Computed values

At the r2SCAN+rVV10 level, the reaction O-H* + Cu(dmap)2 → O-Cu(dmap)* + Hdmap (Cu(dmap)2 = bis(1-dimethylamino-2-propoxo)copper) at a full inhibitor layer of (dimethylamino)trimethylsilane (bound by SiMe3(NMe2) + H* → SiC3H9* + C2H7N; 2.8 per nm²) on a-SiO$_{2}$ slab with 4.1 surface OH per nm² (1.45 nm² supercell) (remark: one patch of a glass that a learned potential made; the slab has a lower form) shows a smaller reactive H-O separation at the transition state of 1.08 Å, a TS H···O distance, longer reacting contact of 1.42 Å, a smaller reactive Cu-O separation at the transition state of 1.93 Å, a TS Cu···O distance, longer reacting contact of 2.33 Å and a Cu–N distance of the forming or breaking bond in the activated complex of 3.45 Å.